Calculations on an adlayer of Cp on Al-terminated Al3Ta(110) (1.4 nm² surface supercell) with r2SCAN+rVV10//rev-vdW-DF2 (remark: not checked against measurements; a forced packing, past saturation) yield an average formation energy per adsorbate at a coverage of 5.0 nm⁻², relative to gas-phase CH4 and H2 of 6.73 eV.

With ωB97X-D3(BJ), we obtain for the product complex (PC) for the ligand exchange WCl6(g) + AlI3(g) → WCl5I(g) + AlClI2(g) (2S+1 = 1) a r(Al–Cl) for the bond made in the reaction of 2.11 Å and a Mayer bond order (MBO) of the Al–Cl bond created during the reaction of 1.12.

With ωB97M-V//PBE0-D3(BJ) in PySCF, we obtain for the gas-phase reaction AsH2(NH2) → AsH2 + NH2 (remark: not checked against measurements) a bond strength as the dissociation enthalpy at T = 298 K of 273.5 kJ mol⁻¹.

With RPBE//rev-vdW-DF2, we obtain for the reaction SiClF3* → SiF3* + Cl* on Mo/Si-terminated tetragonal MoSi2(110) (remark: not checked against measurements) a reaction energy with each species adsorbed separately of -1.14 eV.

Calculations on interstitial H in amorphous In-Ga-Zn oxide (In:Ga:Zn = 5:1:3) (mean over sites) with HSE06 (relaxed in HSE06) (remark: a learned potential made the glass; not checked against measurements) yield a lowest single-step proton hopping barrier between O atoms, charge state +1 of 0.73 eV.

Calculations on MeOH adsorbed on amorphous SiO2 with 2.1 OSiMe3 and 2.1 OH per nm² (coverage 0.69 per nm², intact) with RPBE-D3//r2SCAN+rVV10 (remark: not checked against measurements; distant slab atoms move, so it may depend on the cell's size; one small patch, and a learned potential made the glass; the surface is metastable, as it has a lower form) yield an electronic adsorption energy ΔE_ads, exothermic negative of -0.63 eV.

With optB88-vdW on rev-vdW-DF2 geometries, we obtain for an ordered monolayer of the phosphonic acid C2H7O3P (R-PO(OH)2 → RPO3H* + H*, R = ethyl, H* on a surface anion) on pristine α-Al2O3(0001) (packing density 3.41 molecules/nm², 2 per supercell) (remark: not checked against measurements; protons moved, so the layer isn't quite the equation's product; includes a rearrangement of the surface) a reaction energy per molecule relative to the uncoated surface and gas-phase molecules (negative = favorable) of -3.99 eV.

Calculations on Al on Ge's site in α-quartz GeO2 in P3121 (in its lowest form at each charge) with HSEsol (remark: the supercell may bias an open shell's anisotropy; not checked against measurements) yield a minimum principal component of the elastic dipole tensor for q = 0 (positive = expansive) of -2.3 eV, an intermediate principal elastic dipole component, charge 0 (sign convention: positive = expansive) of 0.2 eV and a P1 in the 0 charge state (elastic dipole principal values ordered P1 ≥ P2 ≥ P3, positive for dilatation of the crystal) of 3.2 eV.